HfZrS2Se2 [#11], 2D slab, 1 ML by r²SCAN+D3(BJ) -> cleavage energy Ecl 0.33 J m⁻²
WSTe [#6], 2D slab, 2-layer by PET-OMat-S+D3(BJ) (machine-learned potential) -> cleavage energy Ecl 0.60 J m⁻²
Y2GeCl2 [#166], 2D slab, 1 ML by SevenNet-0+D3(BJ) (machine-learned potential) -> cleavage energy Ecl 0.29 J m⁻²
GeBi2S4 [#166], 2D slab, 1 ML by rVV10 -> cleavage energy Ecl 0.38 J m⁻²
PoBiBr [#156], 2D slab, 2-layer by rVV10 -> cleavage energy Ecl 0.52 J m⁻²
W2ReS6 [Cm], sheet, 1 layer by r²SCAN+D3(BJ) -> cleavage energy Ecl 0.46 J m⁻²
CrSeI [#11], 2D slab, 1 ML by rVV10 -> cleavage energy Ecl 0.32 J m⁻²
MoVS4 [#8], 2D slab, 1 ML by r²SCAN+D3(BJ) -> cleavage energy Ecl 0.51 J m⁻²
Pt4S2Se3Te3 [#8], 2D slab, 1 ML by r²SCAN+D3(BJ) -> cleavage energy Ecl 0.52 J m⁻²
NbSn3S8 [C2/m], sheet, 1 layer by rVV10 -> cleavage energy Ecl 0.36 J m⁻²
HPbOI [#12], 2D slab, 3-layer by r²SCAN+rVV10 -> cleavage energy Ecl 0.48 J m⁻²
Hf2ZrTi2S10 [#12], 2D slab, 2-layer by SevenNet-0+D3(BJ) (machine-learned potential) -> cleavage energy Ecl 0.46 J m⁻²
tetragonal antiperovskite Li2HOCl, 2D slab, 5-layer by rVV10 -> cleavage energy Ecl 1.78 J m⁻²
Hf3S4Se2 [#157], 2D slab, 1 ML by rVV10 -> cleavage energy Ecl 0.37 J m⁻²
Ge2ZrF8 [C2/m], sheet, 2 layers by vdW-DF2 -> cleavage energy Ecl 0.38 J m⁻²
WSnS2Te2 [#8], 2D slab, 2-layer by rVV10 -> cleavage energy Ecl 0.48 J m⁻²